DFT results

| compound | space group | case | method | remark | result |
|---|---|---|---|---|---|
| α-quartz SiO2 | P3221 | Al on Si's site next to Sn on Si's site, charge 0, C1 symmetry, local vibrational mode: the only one, mostly of atoms other than the defect's Al, in a phonon gap | RPBE at r2SCAN's lattice | its lab check passed, but had no case like this | harmonic wavenumber 978 cm-1 |
| adsorbate-free Mo(110) | - | band of the C-H stretch of CH bonded to two C and Mo (2 modes per cell) at the reacting site after the step C5H5* → C5H4* + H* (earlier: Cp is adsorbed alone), computational cell 1.1 nm² in area | rev-vdW-DF2 | such values missed their lab check in r2SCAN+rVV10; the product may have lower forms | harmonic wavenumber (intensity-weighted mean) 3108 cm-1 |
| hydroxylated α-Al2O3(0001) slab bearing 15.3 bridging OH per square nanometer of surface | - | band of the rock of CH2 bonded to two C (mixed with the rock of CH3 bonded to C; one mode per cell) at the reacting site after the step O-H* + Ru(EtCp)2 → O-Ru(EtCp)* + EtCpH, computational cell 1.4 nm² in area | DFT (PBEsol) | such values missed their lab check in r2SCAN+rVV10; the product may have lower forms | harmonic wavenumber 755 cm-1 |
| bare Ir(111) | - | band of the antisymmetric deformation of CH3 bonded to Pt (mixed with the antisymmetric deformation of CH3 bonded to C; antisymmetric deformation of CH3 bonded to Ir; 5 modes per cell) at the reacting site after the step Pt(MeCp)Me3 → Pt(MeCp)Me2* + Me*, 1.0 nm² cell | rev-vdW-DF2 | such values missed their lab check in r2SCAN+rVV10; other bonds also changed, which the equation doesn't show; the product may have lower forms | harmonic wavenumber (intensity-weighted mean) 1404 cm-1 |
| Si (001) (2×1 phase, H-capped elsewhere) | - | band of the rock of GeH2 bonded to two Ge (mixed with the rock of GeH3 bonded to Ge; one mode per cell) at the reacting site after the step Ge2H6(g) → Ge2H5* + H* (at the two atoms of one dimer (bare Ge and bare Ge)), computational cell 2.4 nm² in area | DFT (PBEsol) | the product may have lower forms | harmonic wavenumber 304 cm-1 |
| hydroxylated monoclinic HfO2(001), with 7.6 bridging OH per nm² | - | band of the Hf-O stretch of O bonded to three Hf (mixed with the antisymmetric Hf-O stretch of OH bonded to two Hf; antisymmetric Hf-O stretch of O bonded to three Hf; the higher in wavenumber of 2 such; one mode per cell) at the reacting site after the step O-H* + O-HfCl3* → (O)2HfCl2* + HCl (earlier: HfCl4 binds at O-H and loses Cl as HCl; one surface proton had also moved), 1.1 nm² cell | DFT (PBEsol) | such values missed their lab check in r2SCAN+rVV10; the product may have lower forms; less sure, as it couples to atoms that were held | harmonic wavenumber 434 cm-1 |
| amorphous InGaZnO4 with 6.9 OH per nm² | - | band of the Mo-O stretch of O bonded to Mo (one mode per cell) at the reacting site after the step O-MoO2Cl* + H2O → O-MoO2(OH)* + HCl (earlier: MoO2Cl2 binds at O-H and loses Cl as HCl), 1.2 nm² cell | rev-vdW-DF2 | such values missed their lab check in r2SCAN+rVV10; one small patch, and a learned potential made the glass; the product may have lower forms | harmonic wavenumber 944 cm-1 |